Calculations on an O atom (of a hydroxyl; neighbours Zn at 2.12 Å (which has 4 O), In at 2.25 Å (5 O), In at 2.40 Å (6 O); H at 0.970 Å; 0.97 Å from the defect) at interstitial H (charge +1; as a hydroxyl; nearest metals In at 2.8 Å, Zn at 2.9 Å, In at 3.0 Å, Zn at 3.0 Å and In at 3.1 Å) in low-density a-InGaZnO4 (ρ = 5.24 g/cm³) with HSE06 ΔSCF on r2SCAN geometries (remark: a learned potential made the glass; includes a lasting rearrangement of the glass; without the cell's charged background, about 0.2 eV higher per unit of positive charge) yield a core-level O 1s binding-energy shift (relative to its element's mean in the defect-free film) of 0.65 eV.
With DFT-r2SCAN, we obtain for the (21-30) 180° domain wall in wurtzite ZnSe (array of kinks spaced 2.5 cells apart on an IDB*, wall moves as the kinks move, +3% equibiaxial strain in the (0001) plane) (remark: not checked against measurements) a wall energy of 117.1 mJ/m², a barrier for the whole wall to move one step of 70.1 mJ/m² and a change in polarization across the wall of 108.8 μC/cm².
Calculations on an unsupported (110) film with a thickness of 0.42 nm, made of RuAl (Pm-3m, cubic) (2 monolayers, 300 K, transport along [1-10]) with PBEsol on rescaled r2SCAN geometries (remark: not checked against measurements) yield a ballistic conductance per width of 5.92 G₀/nm, a ballistic conductance per cross-sectional area of 1.09 ×10¹⁵ S/m², a ratio to the bulk's ballistic conductance per area of 0.795 and a ratio to the bulk's conductivity (at the same constant relaxation time) of 0.655.
Calculations on atomic I adsorbed on Ni/Si-terminated NiSi(010) (axes b < a < c) with rev-vdW-DF2 (remark: this method missed its lab check on binding energies) yield a harmonic free energy of adsorption at 10 Pa (200 °C) of -1.72 eV, a harmonic free energy of adsorption at 10 Pa (300 °C) of -1.52 eV and a harmonic free energy of adsorption at 10 Pa (400 °C) of -1.32 eV.